{"compound": "scandium aluminum nitride (Sc4AlN3)", "space_group": "#194", "system": "(10-12)-oriented surface", "method": "r2SCAN+rVV10", "E_vac − EF [eV]": 3.11}
{"compound": "Ti3C2P", "space_group": "P63/mmc", "system": "(10-10) surface", "method": "r2SCAN", "E_vac − EF [eV]": 4.47}
{"compound": "intermetallic Zr4CuAl(332) surface", "space_group": "#97", "method": "r2SCAN", "E_vac − EF [eV]": 3.93}
{"compound": "intermetallic Li6Ba2Mg(31-1) surface", "space_group": "#12", "method": "r2SCAN+rVV10", "E_vac − EF [eV]": 2.66}